First-principles data

| Compound | Space group | Method | Electrons per atom (filled shells, Ta 5d) | Band centre from the Fermi level (filled shells, Ta 5d) [eV] | Electrons per atom (filled shells, Sn 5s) | Band centre from the Fermi level (filled shells, Sn 5s) [eV] | Electrons per atom (filled shells, Sn 5p) | Band centre from the Fermi level (filled shells, Sn 5p) [eV] |
|---|---|---|---|---|---|---|---|---|
| Ta4SnC2As | P-6m2 | r2SCAN meta-GGA | 4.0 | -3.89 | 1.4 | -8.31 | 2.8 | -3.95 |